formula, space group, system, method, remark, result
InGaZnO4 (R3m) with La on 6.25% of the Zn sites (7.7×10²⁰ cm⁻³), -, "crystal with Ga and Zn in separate layers, periodic array of neutral dopants, at the undoped r2SCAN lattice, no spin-orbit coupling", LAK on r²SCAN geometries, not checked against measurements, Fermi level above the conduction band edge (undoped host with as many electrons in jellium) 0.973 eV
the 180° domain wall on (11-20) in wurtzite Zn0.750Be0.250O, -, "the armchair inversion boundary, one random arrangement of 240 sites", LDA on r²SCAN+rVV10 geometries, not checked against measurements, "wall energy 253 mJ/m²; mean barrier for the wall to move one step, held flat 188 mJ/m²"
amorphous InGaO_x (In/Ga = 2/1), -, "O atom (bonded to 1 In and 2 Ga; 3.36 Å from the defect) at interstitial H (charge +1; as a hydroxyl; nearest metals In at 2.4 Å, In at 2.4 Å, In at 2.7 Å, Ga at 2.7 Å and Ga at 2.9 Å)", r2SCAN meta-GGA, such values missed their lab check; a learned potential made the glass, quadrupole coupling C_Q of ¹⁷O 5.51 MHz; field-gradient asymmetry η 0.34
loss of H⁺ and H2O from the neutral complex [TeF(OH)3(H2O)] to form [TeOF(OH)2]⁻ in water, -, -, ωB97M-V/SMD//B3LYP-D4 with 12 explicit outer waters, this method missed its lab check; the method's mean absolute error on like measurements is 1.6 log units; a species may have a lower form, pKa at 25 °C 3.5; standard Gibbs energy of reaction at 25 °C 20.0 kJ/mol
W, "Im-3m, cubic", "tungsten interstitial at a 71° mixed dislocation with Burgers vector b = 1/2⟨111⟩, slip vector 1/2⟨111⟩ on (110), line sense along ⟨111⟩, one defect per 8.2 Å of dislocation length", r²SCAN on PBEsol geometries, this method missed its lab check; may not be converged with the cell's size, binding energy to the dislocation (positive if they attract) 9.75 eV
amorphous In-Ga-Zn oxide (In:Ga:Zn = 1:4:1), -, nearest metal to an H on metal at interstitial H (charge -1), r2SCAN meta-GGA, "such values missed their lab check, which had only other elements; a learned potential made the glass; some sites include a lasting rearrangement of the glass; most sites probably have a lower form", size of the quadrupole coupling C_Q of ¹¹⁵In (mean over 6 sites where that is In) 182 MHz; size of the quadrupole coupling C_Q of ¹¹⁵In (lowest of 6 sites where that is In) 95 MHz; size of the quadrupole coupling C_Q of ¹¹⁵In (highest of 6 sites where that is In) 281 MHz; scatter (1σ) of the size of the quadrupole coupling C_Q of ¹¹⁵In (over 6 sites where that is In) 67 MHz; size of the quadrupole coupling C_Q of ¹¹⁵In (mean over the 3 sites where it's bonded to 4 O and 1 H) 152 MHz; size of the quadrupole coupling C_Q of ¹¹⁵In (mean over the 3 sites where it's bonded to 5 O and 1 H) 211 MHz
zinc-blende ZnS, F-43m, "Cu on Zn's site, net spin 1 μB at charge 0 and 0 μB at charge -1", HSE06 hybrid DFT, "such barriers missed their lab check, and real ones can be far lower", Marcus capture barrier (hole capture at charge -1) 0.58 eV
amorphous InZnO_x (In/Zn = 2/1), -, "O atom (bonded to 3 In and 1 Zn; 3.10 Å from the defect) at an O vacancy holding one H (charge +1; as H on metal; the missing O was bonded to 3 In; nearest metals In at 2.1 Å, In at 2.2 Å, In at 2.5 Å, Zn at 3.1 Å and Zn at 3.1 Å)", r2SCAN meta-GGA, such values missed their lab check; a learned potential made the glass, quadrupole coupling C_Q of ¹⁷O 5.01 MHz; field-gradient asymmetry η 0.21
single Mg atom adsorbed at a close-packed step of Au(100), -, -, DFT (PBEsol), the same calculation in r2SCAN+rVV10 missed its lab check on barriers, "hopping barrier on the upper terrace 0.688 eV; hopping barrier along the step's foot 0.443 eV; barrier for descending the step by a hop, from its upper edge 0.899 eV; Ehrlich-Schwoebel barrier by a hop (descent saddle less terrace saddle) 0.285 eV; barrier for descending the step by exchange, from its upper edge 0.393 eV; Ehrlich-Schwoebel barrier by exchange (descent saddle less terrace saddle) -0.221 eV"
the aqueous cleavage of the Si-N bond of Si(OPO(OH)2)(OH)2-NHSiH3 (a cluster model of nitride in phosphoric acid) by HO2⁻ (keeping its O-O bond), -, "3 further explicit waters, etchant at 1 mol/L, an alternative to the lowest path found, associative path", ωB97M-V/C-PCM//B3LYP-D4, this method missed its lab check; ωB97M-V's Si-N barriers are far below those from measured etch rates, Gibbs energy barrier at 25 °C (largest rise from the reactants or any minimum reached first) 80.9 kJ/mol
oxygen at an interstitial site near the junction of orthorhombic-phase Hf0.5Zr0.5O2(100) and amorphous SiO2, -, "0.4 Å into the orthorhombic Hf0.5Zr0.5O2 from interface 1, bonded to 1 Hf + 2 O at charge +2, bonded to 1 Hf + 1 Si + 1 Zr at charge -2", TASK, one site in one model; a metastable level in HSE06; the defect moves or rebonds away from this site; the same calculation in HSE06 missed its lab check, transition level above valence band of orthorhombic Hf0.5Zr0.5O2 (+2/0) 0.46 eV; transition level above valence band of orthorhombic Hf0.5Zr0.5O2 (0/-1) 1.68 eV; transition level above valence band of orthorhombic Hf0.5Zr0.5O2 (-1/-2) 0.60 eV
silicon vacancy near the interface between SiO2 and Si0.75Ge0.25(110) strained to the Si lattice, -, "2.9 angstroms inside the Si0.75Ge0.25 from interface 1, at a site with 2 Ge and 2 Si bonds", HSE06 hybrid DFT, one site in one model; includes a wider rearrangement of the stack; the carrier is trapped on other atoms nearby; its rebonding leaves an atom further out short of a bond; not converged with the cell's size; this method missed its lab check, effective correlation energy U (charge 0) 0.99 eV; effective correlation energy U (charge -1) -0.08 eV
SiC, "P63mc, hexagonal", "Mg dopant on the Si sublattice at the C core of the 30° Shockley partial on the basal plane, 4H polytype, Burgers vector 1/3⟨1-100⟩, line along ⟨11-20⟩, glide plane (0001), core structure: glide set, with its core atoms paired along the line, one defect per 12.3 Å of line", r2SCAN meta-GGA, this method missed its lab check in Si, "binding energy to the dislocation (positive if they attract, Fermi level 0.44 eV above the valence band) 1.54 eV; binding energy to the dislocation (positive if they attract, Fermi level 1.85 eV above the valence band) 0.76 eV"
bare AlN(10-10), -, "C atom (bonded to H and 2 C; C-C 1.39 to 1.41 Å; one of 2 alike) of adsorbed HfCp(NMe2)3 (with a ligand detached from its metal), coverage 0.59 per nm²", r²SCAN ΔSCF on r²SCAN+rVV10 geometries, "not checked against measurements; partly dissociated, with a bond stretched by over 18%; at best metastable, as a reacted form is lower", "core-level C 1s binding-energy shift (relative to C bonded to H, 2 C and Hf in gaseous HfCp(NMe2)3) -0.59 eV; initial-state part of the C 1s shift (relative to C bonded to H, 2 C and Hf in gaseous HfCp(NMe2)3) 0.69 eV; final-state (screening) part of the C 1s shift (relative to C bonded to H, 2 C and Hf in gaseous HfCp(NMe2)3) -1.28 eV"
amorphous oxide with a metal composition of In:Ga:Zn = 4:1:1, -, "O atom (neighbours In at 2.11 Å (which has 5 O), In at 2.11 Å (4 O), In at 2.13 Å (6 O), Zn at 2.23 Å (3 O); 2.64 Å from the defect) at an O vacancy with one H 2.9 Å away (charge 0; as H on metal; the missing O was bonded to 3 In and 1 Zn; the metals nearest to the vacant site are In at 2.1 Å, In at 2.2 Å, Zn at 2.3 Å, In at 2.3 Å and In at 3.6 Å)", r2SCAN meta-GGA, not checked against measurements; a learned potential made the glass; it may ionize in a larger cell; this form is never the stable one in HSE06, isotropic ¹⁷O hyperfine coupling -82.0 MHz; principal ¹⁷O hyperfine value (smallest in size) -75.0 MHz; principal ¹⁷O hyperfine value (middle in size) -76.0 MHz; principal ¹⁷O hyperfine value (largest in size) -97.0 MHz
"short-circuited metal-insulator-metal stack (metal: Nb(111), insulator: wurtzite AlN(0001))", -, "single-domain film of 8 cation layers, sharp interfaces, bcc Nb electrodes strained to the film lattice", TASK on r²SCAN+rVV10 geometries, not checked against measurements; an electrode reconstructed, out-of-plane electric field in the film (negative if it opposes the polarization) 1.6 MV/cm
"transfer of a (CH3)3CN ligand from adsorbed Mo((CH3)3CN)2(N(CH3)2)2 to the Mo(110) surface, giving Mo((CH3)3CN)(N(CH3)2)2* + (CH3)3CN*, with 24.0 B atoms per nm² already adsorbed", -, cell cross-section 1.75 nm^2, optB88-vdW//rev-vdW-DF2, the same calculation in rev-vdW-DF2 missed its lab check on clean surfaces' barriers; the saddle has no imaginary mode on a rigid slab; the surface itself rearranges; the search may have missed a lower arrangement of the layer; DFT didn't follow the whole path, activation barrier from the adsorbed reactant 1.29 eV
amorphous Al2SiO5, -, one Kr atom, r²SCAN+rVV10, not checked against measurements; a learned potential made the glass; in some cells counted from a lower form of the glass, "solution energy at the lowest site (from the free gas, negative if bound, median over 5 cells) 0.52 eV; solution energy at the lowest site with zero-point energy (from the free gas, negative if bound, median over 5 cells) 0.54 eV"
amorphous oxide with a metal composition of In:Ga:Zn = 10:1:1, -, "O atom (bonded to 3 In and 1 Zn at 2.00 to 2.21 Å), pristine structure from quench run 5", HSE06 on r²SCAN geometries, such values missed their lab check; a learned potential made the glass, quadrupole coupling C_Q of ¹⁷O -1.94 MHz
HfO2, Pca21, "Sc on Hf's site next to interstitial H, charge -2, C1 symmetry", RPBE at r²SCAN's lattice, -, mean distance from H to 2 Hf neighbours (for the defect's H) 1.968 Å
clean Al(111), -, "ordered monolayer of the thiol C11H25NS (R-SH → RS* + ½ H2, R = 11-aminoundecyl), Γ = 3.63 molecules nm⁻², 1/cell", r²SCAN+rVV10 on rev-vdW-DF2 geometries, not checked against measurements; a thicker slab binds a little more weakly, "reaction energy per molecule (from the uncoated surface and the gas, negative if favourable) -2.17 eV"
rutile TiO2 with 1 In for Ti and 1 P for Ti in 16 formula units, -, "lowest arrangement found, stress-free, space group Cm, the ideal rutile cell's axes a ≤ b", r²SCAN+rVV10, "this method missed its lab check; the cell is polar, so this may be a frozen ferroelectric's response; undoped rutile TiO2 comes out much too soft", soft-mode frequency along a 46 cm-1; soft-mode frequency along b 46 cm-1; soft-mode frequency along c 108 cm-1; soft-mode share of the ionic permittivity along a 0.58; soft-mode share of the ionic permittivity along b 0.58; soft-mode share of the ionic permittivity along c 0.12
Ru, "P63/mmc, hexagonal", "(0001) cleavage with Nb replacing Ru atoms at the fracture plane, niobium sheet concentration 3.95/nm², equivalent to 1 in every 4 primitive planar cells, neutral supercell, split at an interlayer distance of 2.13 Å", r²SCAN+rVV10 on r²SCAN geometries, not checked against measurements, relaxed work of separation (both faces together) 6.39 J/m²
a-InGaZnO4 at a low density of 4.75 g/cm³, -, "Zn atom (neighbours O at 1.89, 1.90, 2.03 and 2.04 Å; nearest metal In at 2.87 Å; 7.02 Å from the defect) at an O vacancy holding one H (charge 0; as H on metal; the missing O was bonded to 1 In, 1 Ga and 1 Zn; nearest metals In at 2.1 Å, Zn at 2.1 Å, Ga at 3.0 Å, Ga at 3.5 Å and Zn at 3.7 Å)", LAK on r²SCAN geometries, not checked against measurements; a learned potential made the glass; the isotropic part lacks core polarization; this form is never the stable one in HSE06, isotropic ⁶⁷Zn hyperfine coupling 3.1 MHz; principal ⁶⁷Zn hyperfine value (smallest in size) 1.7 MHz; principal ⁶⁷Zn hyperfine value (middle in size) 2.6 MHz; principal ⁶⁷Zn hyperfine value (largest in size) 5.0 MHz
ZrO2, "P42/nmc, tetragonal", "brittle cleavage parallel to the (001) crystallographic plane, tetragonal crystal structure", r2SCAN meta-GGA, this method missed its lab check; leaves out plastic flow and lattice trapping, Griffith mode-I fracture toughness 0.68 MPa m^0.5
amorphous InZnO_x (In/Zn = 5/1), -, "In atom (bonded to 4 O; 3.07 Å from the defect) at interstitial H (charge +1; as a hydroxyl; nearest metals In at 2.6 Å, In at 2.7 Å, In at 2.8 Å, In at 2.9 Å and In at 3.1 Å)", HSE06 on r²SCAN geometries, "such values missed their lab check, which had only other elements; a learned potential made the glass", quadrupole coupling C_Q of ¹¹⁵In 205 MHz
ordered Hf0.5Zr0.5O2, "Pc, monoclinic", "lanthanum-hydrogen pair (La_Zr–H_i), polar orthorhombic phase, Hf and Zr in alternate (001) planes, charge -1, spin 1/2, about C1 symmetry, nucleus: La with 8 O at 2.21 to 2.93 Å and 1 H at 2.94 Å, part of the defect, 4.03 Å from the atom with the most spin", r²SCAN on HSE06 geometries, hardly checked against measurements for such a metal; this charge is never the stable one; the isotropic part lacks core polarization, isotropic ¹³⁹La hyperfine coupling a -1.51 MHz; axial ¹³⁹La hyperfine coupling b (A∥ = a + 2b) 0.17 MHz
antipolar orthorhombic (Pbca) Hf0.5Zr0.5O2 with Ga on 6.25% of the cation sites and P on 6.25% of the cation sites, -, "stress-free, one quasi-random Hf14Zr14Ga2P2O64 cell", DFT-LDA, not checked against measurements, energy relative to the polar Pca21 phase 23.6 meV per formula unit
BAs (F-43m) with S on 1.56% of the As sites (5.7×10²⁰ cm⁻³), -, "periodic array of neutral dopants, at the undoped r2SCAN lattice, no spin-orbit coupling", TASK on r²SCAN geometries, not checked against measurements, shift of the valence band edge on doping (aligned at the host's cores) -0.045 eV; spectral weight kept by the valence band edge 99 %; share of the valence band edge on S 0.5 %; shift of the conduction band edge on doping (aligned at the host's cores) -0.079 eV; spectral weight kept by the conduction band edge 96 %; share of the conduction band edge on S 4.4 %
cubic BAs, -, "carbon-silicon pair (CAs–SiB), ground-state configuration in each charge state", r2SCAN meta-GGA, not checked against measurements, lowest principal value of the elastic dipole (positive if it expands the crystal) (charge 0) -4.7 eV; middle principal value of the elastic dipole (positive if it expands the crystal) (charge 0) -4.7 eV; highest principal value of the elastic dipole (positive if it expands the crystal) (charge 0) -3.2 eV
amorphous-phase La2O3, -, "reaction La-O + H2O → La-OH + H-O of one molecule with one La-O bond, site: one bond selected for low TS energy, length: 2.45 Å, attacked La neighbours: 6 O, leaving O neighbours: 4 La, angles to the bond at O: 91°, 102°, 152°", r²SCAN+rVV10, a learned potential made the glass; other bonds change too; the attacked bond doesn't fully break, zero-point correction to the transition-state energy (relative to the free gas and the empty glass) -0.01 eV; zero-point correction to the reaction energy (from the free gas and the empty glass) 0.09 eV
single osmium adatom on a bare GaN(10-10) surface, -, -, DFT (PBEsol), "the same calculation in r2SCAN+rVV10 missed its lab check on barriers; the adatom is metastable, as it's lower once it enters or rearranges the surface; it may sink or react before it hops; assumes that the spin changes freely along the path; functionals disagree on its spin", hopping diffusion barrier in the easiest direction 0.798 eV; hopping diffusion barrier in the second easiest direction 2.305 eV